Simulation summary

Task: estimate the PBEsol result for rhombohedral NaRhF6 in R-3 (under biaxial strain of -2.4% in the (0001) plane).
Answer: density of states N(E) averaged over approximately EF ± 0.2 eV 0.902 states/eV per atom, spin polarization near the Fermi level -100 %, max. atomic spin moment ms 1.031 Bohr magnetons, elastic strain energy 0.221 meV per atom and mean biaxial stress (tension positive) -0.182 GPa

Q: What does WC give for MgAgBi in P4/nmm?
A: The density of states N(E) averaged over approximately EF ± 0.2 eV is 0.194 states/eV per atom, the C11 is 89.07 GPa, the C12 is 24.99 GPa, the C13 is 48.72 GPa, the C33 is 86.43 GPa and the C44 is 7.26 GPa.

Task: estimate the r2SCAN result for tetragonal ScZrRuCo in P4mm (under biaxial strain of -1.2% in the (100) plane).
Answer: density of states N(E) averaged over approximately EF ± 0.2 eV 0.408 states/eV per atom, elastic strain energy 4.979 meV per atom and mean biaxial stress (tension positive) -4.104 GPa

Task: estimate the HSE06 result for tetragonal ZrTiPd in P4/nmm (under biaxial strain of +1.6% in the (001) plane).
Answer: density of states N(E) averaged over approximately EF ± 0.2 eV 0.525 states/eV per atom, elastic strain energy 3.986 meV per atom and mean biaxial stress (tension positive) 2.284 GPa

Q: What does r2SCAN give for orthorhombic Pt5Pb in Cmmm?
A: The density of states N(E) averaged over approximately EF ± 0.2 eV is 0.864 states/eV per atom.

Q: What does r2SCAN+D3(BJ) give for NbAu5 in Cmmm (-2.4% uniaxial strain along [001], other dimensions held)?
A: The density of states N(E) averaged over approximately EF ± 0.2 eV is 0.756 states/eV per atom, the elastic strain energy is 6.933 meV per atom and the σ (uniaxial, tension positive) is -5.510 GPa.

Q: What does rev-vdW-DF2 give for SrScIr4 in F-43m?
A: The density of states N(E) averaged over approximately EF ± 0.2 eV is 0.911 states/eV per atom.

Q: What does r2SCAN give for RuRh2 in P-3m1?
A: The density of states N(E) averaged over approximately EF ± 0.2 eV is 1.044 states/eV per atom, the average Fermi velocity is 5.627 10⁵ m/s, the direction-averaged Drude plasma frequency is 8.984 eV, the ωp (basal plane) is 9.530 eV, the ωp ∥ c is 7.780 eV and the product of resistivity and electron mean free path, averaged over directions is 4.154 10⁻¹⁶ Ω m².

Q: What does r2SCAN give for tetragonal VZrCN in I4_1md?
A: The density of states N(E) averaged over approximately EF ± 0.2 eV is 0.568 states/eV per atom.

Q: What does LDA give for V4NiPd in Cmmm (-1.5% biaxial strain in the (001) plane)?
A: The density of states N(E) averaged over approximately EF ± 0.2 eV is 1.014 states/eV per atom.

Q: What does HISS give for orthorhombic SrAg2GaGe in Imm2 (using the SrZn2GaGe cell parameters)?
A: The density of states N(E) averaged over approximately EF ± 0.2 eV is 0.304 states/eV per atom.

Q: What does WC give for cubic Au3Cu in Pm-3m (remark: doubtful: the k-mesh, or the interpolation on it, may be too coarse)?
A: The density of states N(E) averaged over approximately EF ± 0.2 eV is 0.327 states/eV per atom and the average Fermi velocity is 8.290 10⁵ m/s.

Q: What does PBEsol give for tetragonal SrCa2Cd in P4mm?
A: The density of states N(E) averaged over approximately EF ± 0.2 eV is 0.988 states/eV per atom, the shear modulus (VRH average) is 11.77 GPa, the Young's modulus (Voigt–Reuss–Hill average) is 29.83 GPa, the C11 is 36.30 GPa, the C12 is 12.45 GPa and the C13 is 17.57 GPa.

Q: What does optPBE-vdW give for rhombohedral Na3HgF6 in R3 (at p = 8 GPa) (remark: doubtful: the average over energy may be far from the value at the Fermi level itself, and can even change the other way)?
A: The density of states N(E) averaged over approximately EF ± 0.2 eV is 0.987 states/eV per atom.

Q: What does LDA give for alpha-Ta2C in P-3m1 (+1.6% biaxial strain in the (11-20) plane)?
A: The density of states N(E) averaged over approximately EF ± 0.2 eV is 0.240 states/eV per atom, the elastic strain energy is 11.74 meV per atom and the mean biaxial stress (tension positive) is 8.500 GPa.

Q: What does HISS give for hexagonal PtPd in P6_3/mmc?
A: The density of states N(E) averaged over approximately EF ± 0.2 eV is 1.028 states/eV per atom and the average Fermi velocity is 4.706 10⁵ m/s.